transition-state theory on ωB97M-V//r2SCAN+rVV10 predicts that tricarbonyl(trimethylenemethane)ruthenium adsorbed on a full inhibitor layer of (dimethylamino)trimethylsilane (bound by SiMe3(NMe2) + H* → SiC3H9* + C2H7N; 2.5 per nm²) on a-Si2N2O with NH2, OH and NH surface densities of 1.7, 3.4 and 3.4 nm⁻² (in-plane cell area 1.18 nm², pressure of the gas 10 Pa) (remark: not checked against measurements; one patch of a glass that a learned potential made; the slab has a lower form; with estimated vibrations) has a log10 θeq of the intact molecule at 250 °C, neglecting reactions of -9.1. r2SCAN with semicore states gives an O atom (bonded to 3 Zn at 1.89 to 1.92 Å) in amorphous Ga-Zn oxide (Ga:Zn = 1:5) (defect-free, quenched sample 1) (remark: such values missed their lab check; a learned potential made the glass) a ¹⁷O quadrupolar coupling constant C_Q of 4.45 MHz. r2SCAN+rVV10 gives the reaction Si-C + H2S → Si-SH + H-C of one molecule with one Si-C bond in amorphous hydrogenated silicon carbonitride (a-SiCN:H) containing 39 at.% hydrogen (Si36N22C28H54 model) (at one 1.85 Å bond picked as typical, with the attacked Si bonded to 1 H, 1 N and 2 C, and the leaving C to 1 H and 3 Si at angles of 106°, 110° and 116° to the bond, with the molecule beside it, before it reacts) (remark: the glass is a bond-switching model) a separation between the Si under attack and the departing C of 1.84 Å, a distance between the attacked Si and the S of the molecule of 4.55 Å, a d(S_molecule–H_transferred) of 1.35 Å and a C(leaving)–H(transferred) distance of 4.18 Å. r²SCAN gives polar orthorhombic (Pca21) ZrO2 with Sc on 6.25% of the cation sites and compensating vacancies on 1.56% of the O sites (stress-free, one quasi-random Zr30Sc2O63 cell, uniform polarization reversal with oxygen crossing the cation planes, through Pbcm) (remark: not checked against measurements) a transition-state energy for polarization switching, relative to the initial polar state of 143.2 meV per formula unit, an energy offset of the reversed-polarization state from the starting state, without dopant migration of 1.6 meV per formula unit and a c-axis spontaneous polarization, half the polarization change on switching of 67.6 μC/cm². LAK on r2SCAN geometries gives an O atom (bonded to 1 In and 2 Ga at 1.82 to 2.18 Å) in amorphous In-Ga-Zn oxide (In:Ga:Zn = 2:3:1) (defect-free, quenched sample 2) (remark: such values missed their lab check; a learned potential made the glass) a ¹⁷O quadrupolar coupling constant C_Q of 4.72 MHz. optB86b-vdW on r2SCAN geometries gives Ru on W's site in W2C (P-31m) (remark: not checked against measurements) a dissolution energy of Ru with elemental bulk Ru and W as reference states of 0.65 eV. r2SCAN+rVV10 gives wurtzite AlN with Mg on 16.7% of the cation sites and Ti on 16.7% of the cation sites (stress-free, one quasi-random Al32Mg8Ti8N48 cell, uniform polarization reversal through the layered hexagonal structure) (remark: this method missed its lab check; real films switch at far lower fields) an intrinsic Ec from the steepest slope of the path (forward) of 15.3 MV/cm and an intrinsic switching field from the maximum slope of the energy path, backward of 14.9 MV/cm. transition-state theory on HSE06-D3(BJ)//r2SCAN+rVV10 gives the reaction (O)2GaEt* + H2O → (O)2Ga(OH)* + C2H6 (co-reactant's ligand exchange; following O-H* + GaEt3 → O-GaEt2* + C2H6 and then O-H* + O-GaEt2* → (O)2GaEt* + C2H6; the grafted Ga is bonded to two O and two OH of the surface) on β-Ga2O3(010), hydroxylated, terminal OH 5.8 nm⁻², bridging OH 5.8 nm⁻² (in-plane supercell area 1.37 nm²) (remark: r2SCAN+rVV10 missed its lab check on barriers; a higher saddle may lie on the way; the barrier may be largely the molecule's release from another site) a log k (base 10, s⁻¹) referenced to the adsorbed state, T = 400 °C of 2.6.